Calculated properties

## Pt(110) on a CuAlSe2(110) substrate
r²SCAN+rVV10 results
closest atomic contact across the interface: 2.39 Å
potential step due to the interface dipole: 0.471 eV

## Fm-3m Au(111) on Pnma SrCaGe(100)
r²SCAN+rVV10 results
remark: this method failed a lab check: work of separation
separation work: 1.87 J m⁻²

## MnSi deposited on a-Al2O3
r2SCAN results
remark: a learned potential made the glass; this method failed a lab check: effective work function on HfO₂
effective work function of the metal on the dielectric: 4.48 eV

## 2D heterostructure PtSTe/MoSe2
r²SCAN+rVV10 with HSE06 band edges results
remark: this method failed a lab check: barrier for holes
E_v(bottom layer) - E_v(top layer): -0.598 eV

## Fe(100) on a HoMg(100) substrate
r²SCAN+rVV10 results
separation work: 2.63 J m⁻²
closest atomic contact across the interface: 2.48 Å
work function of the film minus that of the substrate: 0.837 eV

## RbHoSe2(10-14) on a BaF2(110) substrate, lattice match 2
r²SCAN+rVV10 results
separation work: 0.693 J m⁻²
closest atomic contact across the interface: 2.23 Å
potential step due to the interface dipole: 1.79 eV

## TlIn5S6 (P21/m)
r2SCAN results
modulus of rigidity: 19 GPa
Young modulus: 49 GPa

## Fe3Si/Ge(110) Schottky contact
r²SCAN with HSE06 band edges results
Φ_Bn: 0.379 eV
Φ_Bp: 0.274 eV